Compound, Symmetry, Functional, Young's modulus E [GPa]
Al₇O₃(PO₄)₅, C2, DFT (r2SCAN), 84
LaIr₃B₂, P6/mmm, DFT (r2SCAN), 304
Ca₂Mg₂Cu₆Zn₉, R3̄m, DFT (r2SCAN), 109
Mg14Ti7O12N9, P-3m1, DFT (r2SCAN), 369